{"formula": "W₃Mo₅", "sg": "#10", "xc": "PBEsol", "remark": "doubtful", "near-Fermi-level density of states (DOS, window half-width ≈ 0.2 eV) [states/eV per atom]": 0.523}
{"formula": "Sn4SiC3", "sg": "P3m1", "xc": "rev-vdW-DF2", "near-Fermi-level density of states (DOS, window half-width ≈ 0.2 eV) [states/eV per atom]": 0.318}